1. K4ReO4 (C2/m, monoclinic): r2SCAN shifted to the HSE06 gap refractive index for 589 nm light polarised at an angle of 6° to the a-axis 1.79, refractive index at 589 nm at 24° to the c axis 1.88, principal refractive index at 589 nm (10° from b) 1.94
2. B4TeO8 (C2/c, monoclinic): r2SCAN C44 99.2 GPa, C55 135 GPa, C66 92.0 GPa, C15 14.5 GPa, C25 3.9 GPa, C35 38.1 GPa
3. ordered LaI0.5Br2.5 (Pm, monoclinic): r2SCAN+rVV10 CBM effective mass 30.00 m_0
4. La2Rh2Zn (P4/mbm): r2SCAN CIE 1976 lightness 80, CIELAB a* (+ red, − green) -4, b* value 4, metric chroma C*_ab 6